r²SCAN+rVV10 run on pristine Mo(110), surface Mo atom (bonded to 10 Mo, and to N of the adsorbate; 0.1 Å above the adsorbate-free surface's top heavy atom; one of 2 alike) beside reacted Sn(NMe2)4 (split into C4H12N2Sn (on Mo) and 2 × C2H6N (on Mo)), coverage 0.89 per nm² (remark: other products may be lower) finished: shortest bond length Mo-Mo = 2.66 Å, longest bond length Mo-Mo = 3.18 Å, bond length Mo-N (to the adsorbate) = 2.15 Å